Relaxed structures from a DFT study of Ge on Ga's site at the As core of the 90° Shockley partial in GaAs (F-43m)

They can include metastable forms and reference structures, such as a clean host or a free molecule. Learned potentials proposed many of the starting structures, and made any amorphous part.

The defect in the dipole's cell (As288Ga287Ge, charge -2, net moment 1 μB), relaxed in r2SCAN:
576
Lattice="19.6274 -19.6999 0.0151 21.968 19.6999 -0.0305 0 0 16.0337" pbc="T T T"
As 20.431 -16.827 0.012
Ga 22.72 -15.995 0.011
As 15.653 -13.574 0.008
As 22.621 -13.539 0.007
Ga 17.978 -12.735 0.01
As 10.975 -10.29 0.014
As 17.956 -10.271 0.007
Ga 20.278 -9.446 0.005
As 20.317 -6.987 0.006
Ga 22.635 -6.156 0.002
Ga 29.499 -6.2 0.006
Ga 8.601 -6.123 0.014
As 29.556 -3.765 0.009
As 36.231 -3.785 0.003
As 8.511 -3.664 0.016
As 22.751 -3.7 0.005
Ga 3.822 -2.866 0.012
Ga 18.189 -2.878 0.001
Ga 25.068 -2.862 -0.003
As 18.524 -0.432 0.001
As 25.338 -0.411 -0.002
As 38.251 -0.437 -0.005
Ga 1.132 0.417 0.021
As 35.424 2.742 -0.006
As 21.13 2.865 -0.003
As 28.095 2.856 0.004
As 14.356 3.002 -0.01
Ga 30.506 3.613 0.041
Ga 16.639 3.749 -0.002
Ga 23.462 3.701 0
Ga 37.738 3.663 -0.019
As 30.566 6.1 0.02
As 16.709 6.184 -0.001
As 23.577 6.159 -0.004
Ga 32.918 6.905 -0.01
Ga 19.003 6.99 -0.007
Ga 25.907 6.978 0.001
As 19.025 9.436 -0.008
As 25.945 9.44 -0.006
Ga 14.432 10.221 0.012
Ga 21.322 10.262 -0.012
Ga 28.272 10.26 0.003
As 14.405 12.654 0.04
As 21.288 12.716 -0.017
As 28.25 12.725 -0.011
Ga 16.686 13.478 -0.008
Ga 23.589 13.541 -0.017
As 23.488 15.996 -0.025
Ga 18.849 16.779 -0.015
Ga 31.843 -2.959 0.081
As 3.47 -0.414 0.078
Ga 7.917 0.401 0.056
As 32.198 -0.568 0.206
Ga 13.886 0.619 0.271
Ga 11.643 0.612 1.305
Ga 12.179 -6.062 1.941
As 12.243 -3.576 1.852
As 34.69 -0.493 1.925
As 10.966 2.935 1.895
Ga 8.706 7.027 1.943
As 16.978 -16.825 2.018
Ga 19.281 -15.991 2.017
As 19.164 -13.538 2.012
As 26.048 -13.497 1.987
Ga 14.453 -12.775 2.016
Ga 21.47 -12.717 2.009
As 14.459 -10.286 2.006
As 21.436 -10.262 2.007
As 28.313 -10.241 1.984
Ga 30.625 -9.479 1.993
Ga 9.817 -9.409 2.021
Ga 16.792 -9.448 2.014
Ga 23.738 -9.43 2.006
As 30.622 -7.054 1.995
As 16.836 -6.978 2.019
As 23.767 -6.98 2.005
As 9.832 -6.911 2.012
Ga 19.173 -6.161 2.014
Ga 26.074 -6.166 1.998
As 5.036 -3.668 2.024
As 19.298 -3.701 2.022
As 26.161 -3.715 1.997
Ga 21.635 -2.864 2.011
Ga 28.466 -2.913 1.995
Ga 35.139 -2.898 2.001
Ga 14.685 -2.816 1.98
As 28.71 -0.461 1.954
As 21.909 -0.412 2.021
Ga 17.496 0.404 2.034
Ga 24.24 0.433 2.001
Ga 39.328 0.432 2.01
As 4.24 2.875 2.001
As 17.71 2.862 2.003
As 24.601 2.877 2.01
Ga 34.127 3.492 2.017
Ga 20.013 3.693 2.006
Ga 26.972 3.687 2.02
Ga 6.493 3.761 1.961
Ga 13.208 3.825 1.967
As 34.094 6.019 1.984
As 20.125 6.149 1.998
As 13.267 6.244 1.996
As 27.069 6.153 2.01
Ga 29.424 6.942 2.032
Ga 15.573 6.987 2.002
Ga 22.434 6.984 2.001
As 15.584 9.421 2.009
As 22.474 9.443 1.995
As 29.457 9.431 2.008
Ga 17.875 10.24 1.998
Ga 24.787 10.273 1.997
As 17.843 12.683 1.995
As 24.767 12.733 1.991
Ga 20.125 13.521 1.988
Ga 27.085 13.571 1.996
As 20.028 15.973 1.982
Ga 22.304 16.811 1.979
As 22.005 19.27 1.984
Ga 32.901 -6.218 2.067
As 32.878 -3.784 2.124
Ga 7.355 -2.792 2.063
As 15.206 -0.404 2.061
Ga 4.665 0.427 2.067
As 31.679 2.723 2.057
As 7.046 -0.336 2.203
Ga 31.053 0.293 2.184
As 11.753 -0.363 3.633
Ga 35.918 0.392 3.848
Ga 11.195 -2.754 3.912
Ga 27.653 0.39 3.945
Ga 9.855 3.811 3.925
As 9.846 6.243 3.94
As 20.439 -16.825 4.023
Ga 22.73 -15.994 4.023
As 15.681 -13.543 4.017
As 22.618 -13.542 4.015
Ga 17.999 -12.719 4.017
Ga 24.909 -12.715 4.007
As 10.981 -10.284 4.018
As 17.972 -10.261 4.014
As 24.868 -10.269 4.007
Ga 27.164 -9.464 3.994
Ga 13.301 -9.404 4.002
Ga 20.29 -9.44 4.012
As 20.329 -6.984 4.012
As 27.165 -7.033 4.001
As 13.323 -6.911 3.982
Ga 29.475 -6.309 3.996
Ga 22.643 -6.151 4.009
Ga 15.679 -6.119 4.022
Ga 8.679 -6.008 4.023
As 29.473 -3.9 3.981
As 36.26 -3.759 3.997
As 15.775 -3.651 4.033
As 22.762 -3.698 4.01
As 8.707 -3.498 4.03
Ga 3.799 -2.875 4.018
Ga 18.157 -2.857 4.025
Ga 25.079 -2.87 4.003
As 3.467 -0.419 4.02
As 25.337 -0.419 4.002
As 38.245 -0.435 3.99
Ga 1.152 0.422 4.005
Ga 14.051 0.395 4.048
As 28.138 2.824 4.021
As 35.445 2.826 3.999
As 14.278 2.87 3.956
As 21.137 2.869 4.014
As 7.572 3.003 3.992
Ga 16.575 3.679 3.999
Ga 23.467 3.708 4.011
Ga 37.751 3.701 3.986
As 16.679 6.132 4.002
As 30.593 6.07 4.044
As 23.586 6.169 4.005
Ga 32.937 6.914 3.993
Ga 12.137 7.031 3.998
Ga 18.979 6.958 4.001
Ga 25.917 6.998 4.007
As 19.015 9.408 3.996
As 12.132 9.457 4.001
As 25.967 9.466 4
Ga 14.441 10.219 4.011
Ga 21.311 10.249 3.998
Ga 28.3 10.304 4.002
As 14.426 12.649 4.026
As 21.282 12.703 3.992
As 28.31 12.788 3.995
Ga 16.699 13.498 3.998
Ga 23.58 13.533 3.993
As 23.474 15.987 3.987
Ga 18.884 16.807 3.988
Ga 31.699 -3.026 4.146
As 18.496 -0.412 4.091
Ga 20.835 0.419 4.054
Ga 30.58 3.566 4.075
Ga 8.077 0.615 4.29
As 31.199 -0.626 4.601
Ga 10.313 0.604 5.33
As 28.927 -0.598 5.777
As 34.883 -0.469 5.854
As 10.938 2.93 5.906
As 16.969 -16.826 6.028
Ga 19.273 -15.995 6.03
As 19.164 -13.539 6.025
As 26.044 -13.497 6.026
Ga 14.503 -12.713 6.019
Ga 21.471 -12.719 6.023
As 21.436 -10.263 6.019
As 14.484 -10.242 6.006
As 28.312 -10.248 5.999
Ga 30.615 -9.463 6.023
Ga 9.819 -9.407 6.022
Ga 16.814 -9.429 6.017
Ga 23.738 -9.433 6.01
As 16.856 -6.969 6.012
As 23.767 -6.984 6.014
As 30.613 -7.035 6.025
As 9.831 -6.912 6.025
Ga 32.916 -6.276 6.048
Ga 19.19 -6.155 6.017
Ga 26.075 -6.183 6.009
Ga 12.176 -6.061 6.006
As 5.01 -3.696 6.015
As 19.32 -3.7 6.015
As 26.154 -3.737 6.01
As 12.23 -3.572 6.005
Ga 28.463 -2.996 5.975
Ga 21.659 -2.864 6.019
Ga 35.108 -2.933 5.981
Ga 7.316 -2.813 6.014
As 21.983 -0.417 6.033
Ga 24.309 0.434 6.026
Ga 39.347 0.426 5.987
As 4.232 2.88 6.019
As 17.683 2.861 6.013
As 24.614 2.883 6.013
Ga 13.227 3.722 5.97
Ga 19.999 3.686 6.01
Ga 26.979 3.693 5.998
Ga 34.245 3.667 6.019
Ga 6.496 3.762 6.021
As 20.116 6.145 6.007
As 34.154 6.136 6.002
As 13.253 6.172 5.988
As 27.073 6.159 6.008
Ga 8.709 7.014 5.962
Ga 15.554 6.961 6.002
Ga 22.427 6.979 6.005
Ga 29.424 6.962 6.019
As 15.578 9.4 6.008
As 22.468 9.436 6.003
As 29.456 9.444 6.007
Ga 17.872 10.222 5.997
Ga 24.782 10.264 6.001
As 17.851 12.665 5.987
As 24.757 12.721 5.997
Ga 20.13 13.522 5.997
Ga 27.071 13.551 5.992
As 20.038 15.975 5.991
Ga 22.313 16.822 5.996
As 22.05 19.285 5.999
As 32.889 -3.85 6.085
Ga 14.639 -2.786 6.06
As 6.762 -0.401 6.096
Ga 4.483 0.417 6.062
Ga 17.308 0.416 6.085
As 31.917 2.798 6.092
As 14.918 -0.334 6.203
Ga 32.623 0.404 6.291
As 10.203 -0.388 7.637
Ga 10.819 -2.778 7.913
Ga 27.94 0.413 7.944
Ga 35.95 0.365 7.866
Ga 9.87 3.779 7.927
As 20.432 -16.825 8.041
Ga 22.72 -15.992 8.035
As 15.676 -13.542 8.029
As 22.624 -13.534 8.028
Ga 17.995 -12.716 8.031
Ga 24.906 -12.669 8.019
As 10.982 -10.263 8.032
As 17.97 -10.254 8.027
As 24.882 -10.226 8.017
Ga 13.313 -9.425 8.014
Ga 20.291 -9.434 8.025
Ga 27.187 -9.419 8.004
As 20.332 -6.975 8.026
As 27.214 -6.973 8.015
As 13.357 -6.949 7.991
Ga 29.521 -6.177 8.029
Ga 8.602 -6.123 8.032
Ga 15.705 -6.145 8.019
Ga 22.652 -6.146 8.022
As 36.255 -3.801 7.968
As 8.51 -3.663 8.035
As 15.833 -3.688 8.015
As 22.782 -3.688 8.023
As 29.583 -3.724 8.021
Ga 3.824 -2.865 8.036
Ga 18.194 -2.871 8.023
Ga 25.11 -2.855 8.018
As 18.531 -0.426 8.024
As 25.526 -0.414 7.962
As 38.258 -0.442 7.979
Ga 20.856 0.418 8.016
As 35.441 2.806 8.014
As 7.628 2.883 8.001
As 21.132 2.869 8.014
As 28.187 2.862 7.977
As 14.352 3.002 8.007
Ga 30.6 3.614 8.049
Ga 23.464 3.706 8.009
Ga 37.746 3.695 8.011
Ga 16.634 3.753 8.015
As 30.599 6.105 8.015
As 9.838 6.214 7.962
As 16.706 6.187 8.013
As 23.576 6.163 8.011
Ga 32.939 6.943 8.008
Ga 12.135 6.997 7.991
Ga 18.999 6.992 8.01
Ga 25.907 6.98 8.009
As 12.13 9.428 8.002
As 19.024 9.436 8.008
As 25.946 9.441 8.007
Ga 14.439 10.196 8.013
Ga 21.321 10.263 8.007
Ga 28.272 10.265 8.009
As 14.424 12.622 8.03
As 21.29 12.715 8.004
As 28.249 12.729 8.003
Ga 16.702 13.462 7.984
Ga 23.59 13.543 8.004
As 23.492 15.997 8.002
Ga 18.87 16.794 7.987
As 3.48 -0.413 8.111
Ga 1.147 0.419 8.069
Ga 7.914 0.4 8.077
Ga 31.912 -3.02 8.151
Ga 13.88 0.62 8.29
As 32.485 -0.629 8.549
Ga 11.64 0.612 9.324
As 34.747 -0.635 9.733
As 12.243 -3.574 9.87
As 10.964 2.934 9.913
As 16.965 -16.832 10.042
Ga 19.269 -15.993 10.043
As 19.162 -13.539 10.034
As 26.046 -13.497 10.007
Ga 14.457 -12.762 10.032
Ga 21.469 -12.714 10.03
As 14.464 -10.275 10.026
As 21.442 -10.258 10.027
As 28.306 -10.242 10.006
Ga 30.611 -9.476 10.02
Ga 9.82 -9.405 10.043
Ga 16.797 -9.442 10.032
Ga 23.746 -9.421 10.026
As 16.843 -6.971 10.037
As 23.785 -6.969 10.025
As 30.606 -7.048 10.031
As 9.833 -6.908 10.032
Ga 19.181 -6.155 10.031
Ga 12.18 -6.059 9.961
Ga 26.094 -6.147 10.02
As 5.036 -3.67 10.047
As 19.314 -3.694 10.037
As 26.205 -3.693 10.022
Ga 35.124 -3.052 9.982
Ga 21.657 -2.857 10.025
Ga 28.522 -2.89 10.04
Ga 14.685 -2.814 9.998
As 21.982 -0.409 10.014
As 28.865 -0.443 10.023
Ga 17.492 0.409 10.049
Ga 24.351 0.423 9.978
Ga 39.272 0.413 10.016
As 4.242 2.875 10.022
As 17.709 2.867 10.018
As 24.624 2.875 10
Ga 34.121 3.537 10.012
Ga 20.012 3.699 10.02
Ga 26.993 3.675 9.999
Ga 6.493 3.762 9.981
Ga 13.206 3.824 9.985
As 34.096 6.05 10.006
As 27.079 6.147 10.003
As 13.267 6.242 10.014
As 20.123 6.154 10.016
Ga 8.703 7.027 9.963
Ga 15.573 6.985 10.019
Ga 22.433 6.986 10.016
Ga 29.426 6.959 10.019
As 15.583 9.416 10.024
As 22.472 9.444 10.014
As 29.457 9.442 10.011
Ga 17.872 10.24 10.013
Ga 24.787 10.272 10.013
As 17.838 12.682 10.007
As 24.766 12.732 10.011
Ga 20.12 13.521 10.006
Ga 27.084 13.568 10.014
As 20.018 15.971 9.997
Ga 22.293 16.815 9.999
As 21.97 19.271 10.013
Ga 32.916 -6.333 10.07
As 32.895 -3.933 10.147
Ga 7.355 -2.793 10.083
As 15.204 -0.402 10.077
Ga 4.667 0.426 10.097
As 31.682 2.785 10.097
As 7.048 -0.337 10.226
Ga 31.178 0.358 10.337
As 11.754 -0.363 11.651
Ga 11.195 -2.754 11.931
Ga 9.856 3.809 11.942
As 20.44 -16.826 12.04
Ga 22.731 -15.99 12.042
As 15.649 -13.579 12.034
As 22.621 -13.537 12.033
Ga 17.975 -12.739 12.035
Ga 24.913 -12.703 12.026
As 10.981 -10.29 12.043
As 17.962 -10.276 12.031
As 24.88 -10.252 12.026
Ga 13.297 -9.409 12.024
Ga 20.283 -9.447 12.03
Ga 27.177 -9.432 12.016
As 20.331 -6.988 12.029
As 27.196 -6.99 12.026
As 13.323 -6.915 12.001
Ga 29.5 -6.207 12.036
Ga 15.678 -6.121 12.039
Ga 22.648 -6.147 12.026
Ga 8.679 -6.01 12.042
As 29.554 -3.772 12.046
As 36.242 -3.777 12.027
As 15.777 -3.652 12.048
As 22.779 -3.693 12.024
As 8.707 -3.5 12.049
Ga 3.791 -2.877 12.037
Ga 18.16 -2.856 12.035
Ga 25.103 -2.858 12.025
As 38.076 -0.451 11.952
As 3.449 -0.422 12.042
As 25.398 -0.408 12.012
Ga 35.638 0.304 11.987
Ga 1.125 0.416 12.026
Ga 20.857 0.416 12.038
Ga 27.732 0.424 12.01
As 35.363 2.769 12.004
As 14.28 2.87 11.972
As 21.145 2.868 12.018
As 28.114 2.866 12.028
As 7.574 3.001 12.009
Ga 16.576 3.683 12.017
Ga 23.478 3.701 12.012
Ga 37.695 3.655 12.003
As 16.678 6.138 12.023
As 30.569 6.128 12.043
As 9.845 6.24 11.957
As 23.591 6.163 12.013
Ga 32.929 6.905 12.024
Ga 12.135 7.027 12.015
Ga 18.978 6.963 12.02
Ga 25.923 6.987 12.011
As 19.009 9.415 12.017
As 12.13 9.451 12.018
As 25.969 9.458 12.011
Ga 14.444 10.197 12.037
Ga 21.308 10.251 12.017
Ga 28.301 10.3 12.016
As 21.274 12.705 12.013
As 28.31 12.784 12.011
Ga 16.689 13.484 12.015
Ga 23.574 13.532 12.011
As 23.465 15.986 12.006
Ga 18.854 16.807 11.993
Ga 31.829 -2.95 12.13
As 18.51 -0.411 12.092
Ga 14.051 0.395 12.064
Ga 30.511 3.657 12.084
As 14.427 12.614 12.06
As 32.294 -0.586 12.249
Ga 8.082 0.614 12.309
Ga 10.317 0.605 13.347
As 10.941 2.93 13.923
As 16.952 -16.842 14.028
Ga 19.263 -16.005 14.038
As 19.154 -13.549 14.039
As 26.044 -13.497 14.042
Ga 14.443 -12.784 14.035
Ga 21.463 -12.722 14.038
As 14.457 -10.294 14.023
As 21.434 -10.264 14.035
As 28.31 -10.248 14.015
Ga 16.79 -9.459 14.032
Ga 30.61 -9.461 14.033
Ga 9.818 -9.412 14.043
Ga 23.738 -9.426 14.027
As 16.843 -6.991 14.027
As 23.773 -6.974 14.032
As 30.609 -7.037 14.04
As 9.831 -6.915 14.043
Ga 19.178 -6.168 14.029
Ga 26.081 -6.151 14.029
Ga 12.176 -6.064 14.024
As 5.01 -3.701 14.03
As 19.311 -3.71 14.025
As 26.182 -3.701 14.036
As 12.231 -3.574 14.022
Ga 21.649 -2.871 14.025
Ga 28.492 -2.887 14.042
Ga 35.118 -2.934 14.036
Ga 7.315 -2.814 14.03
As 21.965 -0.423 14.03
As 28.776 -0.444 14.031
Ga 24.283 0.433 14.012
Ga 39.238 0.404 13.952
As 4.236 2.879 14.033
As 17.689 2.86 14.026
As 24.6 2.88 14.026
Ga 34.081 3.471 14.024
Ga 13.231 3.721 13.986
Ga 20.007 3.683 14.02
Ga 26.957 3.703 14.029
Ga 6.498 3.763 14.036
As 34.089 6.006 14.029
As 20.12 6.143 14.021
As 13.256 6.17 14.004
As 27.064 6.165 14.026
Ga 8.708 7.015 13.977
Ga 15.555 6.964 14.028
Ga 22.433 6.973 14.018
Ga 29.411 6.971 14.046
As 15.575 9.403 14.043
As 22.47 9.431 14.017
As 29.451 9.45 14.029
Ga 17.867 10.232 14.022
Ga 24.785 10.256 14.016
As 17.835 12.676 14.02
As 24.756 12.715 14.011
Ga 20.115 13.528 14.016
Ga 27.071 13.545 14.009
As 20.013 15.984 14.005
Ga 22.292 16.822 14.009
As 21.976 19.281 14.003
Ga 32.909 -6.276 14.072
As 32.894 -3.872 14.11
Ga 14.64 -2.787 14.074
As 34.635 -0.533 14.058
As 6.762 -0.402 14.11
Ga 4.483 0.415 14.072
Ga 17.317 0.415 14.09
As 31.645 2.733 14.078
As 14.924 -0.335 14.216
Ga 31.144 0.264 14.178
As 10.206 -0.388 15.653
Ga 10.82 -2.778 15.929
Ga 9.872 3.78 15.942
Ga 24.902 -12.675 16.033
As 24.875 -10.234 16.033
Ga 13.303 -9.443 16.028
Ga 27.179 -9.429 16.018
As 13.351 -6.963 16.005
As 27.196 -6.989 16.029
Ga 15.698 -6.154 16.033
As 15.829 -3.695 16.029
Ge 35.881 0.27 15.999
Ga 20.844 0.416 16.022
Ga 27.662 0.42 15.993
As 7.63 2.883 16.016
As 9.84 6.215 15.976
Ga 12.138 6.996 16.004
As 12.134 9.426 16.01
